Sr2IrCdIn (Cm)
functional: MACE-MPA-0 (machine-learned potential)
volume: 29.3 A^3/atom